First-principles data

We ran G0W0 from HSE06 on 2H-MoSe$_{2}$ and found that its excess of the least direct gap over the band gap by G0W0 from HSE06 is 0.47 eV.